Simulation summary

Task: estimate the SCAN+rVV10 result for the (1 0 0) surface plane of InRh2Sn (space group No. 139) (6.5 Å thin film).
Answer: DOS within ~0.2 eV of EF 0.665 states/eV per atom

Q: What does hybrid DFT (HSE06) give for the (10-11) surface plane of AgAu2Zn4 (space group No. 166) (3.7 Å thin film)?
A: The DOS within ~0.2 eV of EF is 0.250 states/eV per atom.

Task: estimate the HISS result for a (11-20)-oriented film of AlCV2 (thickness ≈ 7 Å, indices referred to the ordered cell, Sn substituted for the outermost Al).
Answer: DOS within ~0.2 eV of EF 0.342 states/eV per atom

Task: estimate the hybrid DFT (HSE06) result for a (10-10)-oriented film of PtScSn (about 8 Å thick, with copper in place of the outermost platinum).
Answer: DOS within ~0.2 eV of EF 0.575 states/eV per atom

Task: estimate the r²SCAN+SOC result for the (0 1 0) surface plane of MoN6Sc5 (space group No. 12) (4.7 Å thin film).
Answer: DOS within ~0.2 eV of EF 0.497 states/eV per atom

Q: What does DFT (r2SCAN) give for the (11-20) surface plane of AuC2SiV4 (space group No. 187) (7.3 Å thin film)?
A: The DOS within ~0.2 eV of EF is 0.769 states/eV per atom.

Q: What does MS0 give for the (0 0 1) surface plane of N3Ti2Zr2 (space group No. 12) (15.3 Å thin film)?
A: The DOS within ~0.2 eV of EF is 0.495 states/eV per atom.

Task: estimate the DFT (r2SCAN) result for a (101) film of VCr4Al (about 8 Å thick, with Fe for the outermost Cr) (remark: doubtful).
Answer: DOS within ~0.2 eV of EF 0.559 states/eV per atom, spin polarisation near the Fermi level 3.26 % and highest spin moment of any atom 3.001 μB

Task: estimate the TM result for the (0 1 0) surface plane of Ba6N2P (space group No. 12) (8.2 Å thin film).
Answer: DOS within ~0.2 eV of EF 0.448 states/eV per atom

Task: estimate the r²SCAN+SOC result for the (0 0 1) surface plane of LaPb (space group No. 141) (22.1 Å thin film).
Answer: DOS within ~0.2 eV of EF 0.538 states/eV per atom

Task: estimate the hybrid DFT (HSE06) result for the (11-20) surface plane of Co5FePd2 (space group No. 156) (3.8 Å thin film) (remark: doubtful: the cells may be in different spin or electronic states, so their differences needn't come from the stated change).
Answer: DOS within ~0.2 eV of EF 0.165 states/eV per atom, spin polarisation near the Fermi level 52.82 % and highest spin moment of any atom 3.365 μB

Task: estimate the DFT (r2SCAN) result for a (110)-oriented film of AgNbZr2 (about 7 Å thick, with cadmium in place of the outermost silver).
Answer: DOS within ~0.2 eV of EF 1.166 states/eV per atom

Q: What does DFT (PBEsol) give for the (0 1 0) surface plane of Ge2PtRh (space group No. 31) (11.1 Å thin film)?
A: The DOS within ~0.2 eV of EF is 0.545 states/eV per atom.

Task: estimate the DFT (PBEsol) result for a (001)-oriented film of Co7Nb2 (thickness t ≈ 12 Å).
Answer: DOS within ~0.2 eV of EF 1.354 states/eV per atom, spin polarisation near the Fermi level -45.67 % and highest spin moment of any atom 1.486 μB

Q: What does DFT (PBEsol) give for Mg4RhCu (space group I422)?
A: The DOS within ~0.2 eV of EF is 0.241 states/eV per atom, the G_Hill is 35.47 GPa, the Hill-averaged Young's modulus is 90.47 GPa, the C11 is 98.69 GPa, the C12 is 62.09 GPa and the C13 is 39.72 GPa.

Task: estimate the hybrid DFT (HSE06) result for the (11-20) surface of Pt2NiCuAl6 (space group P3m1) (8.3 Å film).
Answer: DOS within ~0.2 eV of EF 0.287 states/eV per atom

Q: What does HSE03 give for the (1 0 1) surface plane of Fe2Ge2Th (space group No. 139) (3.8 Å thin film)?
A: The DOS within ~0.2 eV of EF is 0.406 states/eV per atom, the spin polarisation near the Fermi level is 24.63 % and the highest spin moment of any atom is 2.804 μB.

Task: estimate the WC result for Fe5Si (space group No. 164).
Answer: DOS within ~0.2 eV of EF 0.730 states/eV per atom, spin polarisation near the Fermi level -19.86 % and highest spin moment of any atom 2.345 μB

Q: What does r²SCAN+D3(BJ)+SOC give for Al4Ir5Mo (space group No. 123)?
A: The DOS within ~0.2 eV of EF is 0.276 states/eV per atom.

Q: What does HSE12s give for NaCl-type GaTe?
A: The DOS within ~0.2 eV of EF is 0.371 states/eV per atom and the avg. Fermi velocity vF is 12.16 10⁵ m/s.

Q: What does DFT (LDA) give for the (11-20) surface plane of AgAu2Ga2Sc (space group No. 164) (8.9 Å thin film)?
A: The DOS within ~0.2 eV of EF is 0.545 states/eV per atom.

Task: estimate the DFT (r2SCAN) result for ClHYZr (space group No. 160).
Answer: DOS within ~0.2 eV of EF 0.972 states/eV per atom and avg. Fermi velocity vF 1.613 10⁵ m/s

Task: estimate the HSE12s result for the (0 0 1) surface plane of Au2NiSn4 (space group No. 12) (11.5 Å thin film).
Answer: DOS within ~0.2 eV of EF 0.356 states/eV per atom

Q: What does DFT (PBEsol) give for a (110) film of Zr2TaFe (about 9 Å thick, with Co for the outermost Fe)?
A: The DOS within ~0.2 eV of EF is 0.890 states/eV per atom.